DFT results

Calculations on a Sc_{Al}-Mg_{Al} pair in AlN (charge 0, spin 1/2, about Cs symmetry, nucleus: Sc with 4 N at 2.04 to 2.05 Å, part of the defect, 4.98 Å from the atom with the most spin) with DFT-HSE06 (remark: not checked against measurements) yield an e²qQ/h of ⁴⁵Sc of -9.37 MHz and an EFG asymmetry parameter η of 0.12.
Calculations on Nb on Hf's site next to Sc on Hf's site in monoclinic HfO2 (P21/c) (charge +1, spin 1/2, about C1 symmetry, nucleus: Sc with 7 O at 2.12 to 2.28 Å, part of the defect, 2.19 Å from the atom with the most spin) with PBEsol on HSE06 geometries (remark: not checked against measurements) yield an e²qQ/h of ⁴⁵Sc of 12.5 MHz.
With DFT-HSE06, we obtain for Sc on C's site in C (Fd-3m) (charge 0, spin 1/2, about Cs symmetry, nucleus: Sc with 12 C at 1.86 to 2.64 Å, part of the defect, 1.86 Å from the atom with the most spin) (remark: not checked against measurements) an e²qQ/h of ⁴⁵Sc of 14.2 MHz and an EFG asymmetry parameter η of 0.24.
With DD-PBE0 on HSE06 geometries, we obtain for Sc on Hf's site next to interstitial H in HfZrO4 (Pc) (polar orthorhombic phase, Hf and Zr in alternate (001) planes, charge +1, spin 1/2, about C1 symmetry, nucleus: Sc with 7 O at 2.05 to 2.32 Å and 1 H at 2.28 Å, part of the defect, 2.15 Å from the atom with the most spin) (remark: not checked against measurements) an e²qQ/h of ⁴⁵Sc of -16.1 MHz.
With DFT-HSE06, we obtain for a Sc_{Si}-Sc_{Si} pair in 4H-SiC (P6_3mc) (4H polytype, charge -1, spin 1/2, on the quasi-cubic site of Si and the quasi-cubic site of Si, about C1 symmetry, nucleus: Sc with 4 C at 2.09 to 2.14 Å, part of the defect, 2.09 Å from the atom with the most spin) (remark: not checked against measurements) an e²qQ/h of ⁴⁵Sc of -12.8 MHz and an EFG asymmetry parameter η of 0.63.
With PBEsol on HSE06 geometries, we obtain for the point defect Sc_{Ti} in anatase (TiO2) (charge 0, spin 1/2, about C2v symmetry, nucleus: Sc with 6 O at 2.03 to 2.24 Å, part of the defect, 2.24 Å from the atom with the most spin) (remark: not checked against measurements; a lower, rearranged state exists) an e²qQ/h of ⁴⁵Sc of -10.4 MHz.